DFT results

compound	space group	system	method	remark	result
CGe2Si5	P3m1	-	PET-OMat-S (machine-learned potential)	-	lowest zone-centre optic mode frequency (negative when imaginary) 77.52 cm-1
Pt5Ge	C2/m	-	PET-OMat-S (machine-learned potential)	-	lowest zone-centre optic mode frequency (negative when imaginary) 49.91 cm-1
rhombohedral Bi<sub>2</sub>Te<sub>3</sub>	-	+3% [11-20] uniaxial strain	r2SCAN+D3(BJ)	-	lowest zone-centre optic mode frequency (negative when imaginary) 37.87 cm-1
Pb4CdSTe4	R3m	+1.2% shear strain between [11-20] and [1-100]	DFT-r2SCAN	-	lowest zone-centre optic mode frequency (negative when imaginary) 21.00 cm-1
Bi4 Cl4 O1 S1 Se2	No. 8	under uniaxial strain of +1.5% in the [001] direction	PET-OMat-S+D3(BJ) (machine-learned potential)	doubtful: it relaxed to a cell whose proportions differ from the given one's by over 8%	lowest zone-centre optic mode frequency (negative when imaginary) 14.73 cm-1
ordered Ba<sub>0.5</sub>Ca<sub>0.5</sub>Eu<sub>2</sub>	P4/mmm	-	DFT-PBEsol	-	lowest zone-centre optic mode frequency (negative when imaginary) 30.41 cm-1
ordered In<sub>0.25</sub>Al<sub>0.75</sub>P	I-42m	-	DFT-r2SCAN	-	lowest zone-centre optic mode frequency (negative when imaginary) 113.2 cm-1; κ<sub>l</sub>,avg (300 K) 30.47 W m⁻¹ K⁻¹; lattice thermal conductivity perpendicular to the c axis at 300 K 31.46 W m⁻¹ K⁻¹; c-axis κ<sub>lat</sub> at 300 K 28.47 W m⁻¹ K⁻¹; orientation-averaged phonon thermal conductivity at 300 K for isotopically pure material 30.55 W m⁻¹ K⁻¹
LuTaAs<sub>2</sub>	P6<sub>3</sub>/mmc	-	SevenNet-0 (machine-learned potential)	-	lowest zone-centre optic mode frequency (negative when imaginary) 48.41 cm-1
Rb<sub>5</sub>CuSbAs	R3m	in the Cs<sub>5</sub>CuSbAs lattice	DFT-PBEsol	-	lowest zone-centre optic mode frequency (negative when imaginary) 27.69 cm-1
ordered K<sub>2</sub>S<sub>0.5</sub>Se<sub>0.5</sub>	R-3m	-	PET-OMAD-S (machine-learned potential)	-	lowest zone-centre optic mode frequency (negative when imaginary) 61.52 cm-1; κ<sub>l</sub>,avg (300 K) 1.799 W m⁻¹ K⁻¹; lattice thermal conductivity perpendicular to the c axis at 300 K 1.816 W m⁻¹ K⁻¹; c-axis κ<sub>lat</sub> at 300 K 1.763 W m⁻¹ K⁻¹; orientation-averaged phonon thermal conductivity at 300 K for isotopically pure material 1.808 W m⁻¹ K⁻¹
BaAlGaSe<sub>4</sub>	Ama2	-	DFT-PBEsol	-	lowest zone-centre optic mode frequency (negative when imaginary) 32.24 cm-1; one-third of the trace of the high-frequency dielectric tensor 5.889; n<sub>avg</sub> (long-wavelength limit, mean over directions) 2.427
CsIrTe<sub>2</sub>	R-3m	-	DFT-PBEsol	-	lowest zone-centre optic mode frequency (negative when imaginary) 52.30 cm-1
KScTe<sub>2</sub>	R-3m	-	WC	-	lowest zone-centre optic mode frequency (negative when imaginary) 94.31 cm-1
ZrCdAg<sub>2</sub>	I-4m2	-	PET-OMAD-S (machine-learned potential)	-	lowest zone-centre optic mode frequency (negative when imaginary) 115.5 cm-1
CaPd<sub>2</sub>Sn	R-3m	under uniaxial strain of +4.5% in the [1-100] direction, other dimensions fixed	DFT-r2SCAN	-	lowest zone-centre optic mode frequency (negative when imaginary) 72.12 cm-1
Ta<sub>2</sub>Hf<sub>5</sub>	I4/mmm	-	DFT-PBEsol	-	lowest zone-centre optic mode frequency (negative when imaginary) 49.73 cm-1